Computed values

We ran EAM (force field) on CuNi2Co in P4/mmm and found that its volume is 11.2 Å³ per atom.